crystal	space group	case	theory	theoretical band-gap energy [eV]
Al2In4NP5	Pm, no. 6	-	HSE06	0.44
Mg2SrAsSb	P3m1, no. 156	cell parameters taken from CaMg2AsSb	HSE06	1.48
SrZnGaGe2	I-4m2	on the lattice of SrMgGaGe2	HSE06	0.00
BiCaKI6	P312, no. 149	-	LDA	2.62